Calculated properties

[scalar-relativistic r2SCAN] free pair of neutral scandium and lead atoms, unrestricted formalism, lowest electronic state obtained: number of unpaired electrons (nα − nβ) at r = 2.2 Å = 1
[PBEsol on rescaled r2SCAN geometries] Ru (space group P63/mmc), cleavage fracture on a (0001) plane decorated with Al_Ru substitutional defects, 3.95 Al atoms/nm² (1 per 4 primitive surface cells), charge-neutral supercell, cleaved between atomic layers 2.13 Å apart (remark: not checked against measurements; may be of another magnetic state): change in unrelaxed cleavage energy per Al atom with respect to the pristine crystal = -0.99 eV, maximum traction under rigid separation (estimated at the r2SCAN peak-traction opening) = 38.3 GPa, relative change in peak traction compared with the pure crystal, estimated at the r2SCAN peak opening = -9.1 %
[HSE06] rutile SnO2 (space group P42/mnm), Ag interstitial: closest silver–oxygen distance, charge state +3 = 1.90 Å, closest silver–oxygen distance, charge state +2 = 2.00 Å, closest silver–oxygen distance, charge state +1 = 2.18 Å
[TASK on r2SCAN geometries] N-doped 4H-SiC (P6₃mc, 3.0×10²¹ cm⁻³, 6.25% of C sites substituted), periodically repeated neutral dopants, k site coordinated by 4 Si, r2SCAN lattice constants of the pristine host, site symmetry 3m, no SOC (remark: the same calculation in HSE06 missed its lab check; another form is close in energy, and other methods may prefer it): Drude effective mass in the c direction of the dopant-free host with the same number of electrons in rigid bands = 1.26 m_0, optical mass tensor component normal to c for undoped host bands rigidly filled to the same electron density = 0.376 m_0